crystal; symmetry; case; theory; remark; log₁₀ solubility of Cl (Cl/host atomic ratio) at 100 °C; log₁₀ solubility of Cl (Cl/host atomic ratio) at 400 °C; log₁₀ solubility of Cl (Cl/host atomic ratio) at 800 °C
W2C; P-31m; chlorine in an interstitial position (Cl_i), 1 bar Cl2 atmosphere, in the absence of compound formation; DFT-r2SCAN; not checked against measurements; -77.3; -45.3; -30.4